First-principles data

Compound  Space group  System  Functional  Result
CH2C(OH)CHCO* → CH2C(O)CHCO* + H* on Ru(0001)  -  -  RPBE//rev-vdW-DF2  activation barrier from the adsorbed reactant 0.50 eV; energy of the transition state relative to the gas-phase reactant -1.24 eV
RhSi  P213  antisite rhodium on the silicon sublattice (Rh(Si))  r2SCAN meta-GGA  relaxation volume (128-site supercell) 5.7 Å³; Bader charge of the antisite Rh atom -0.25 e